First-principles data

Task: estimate the MACE-MPA-0 (machine-learned potential) result for rhombohedral TiAlO3 [R-3] (+0.5% (0001) biaxial strain).
Answer: frequency of the lowest Γ-point optical mode (negative values denote imaginary frequencies) 170.8 1/cm

Q: What does PET-OMAD-S (machine-learned potential) give for Ge5Si7 [P3m1]?
A: The cell volume per atom is 21.0 Å³/atom.